Computed values

According to r2SCAN+rVV10, beta-selenium monobromide has an electron density of states mass of 3.5 m_e, an effective density of conduction states at 300 K of 1.7e+20 per cm³, a distance to the next conduction band of 0.00 eV, a hole mass of 2.0 m_e, a hole density of states mass of 3.0 m_e and an effective density of valence states at 300 K of 1.3e+20 per cm³.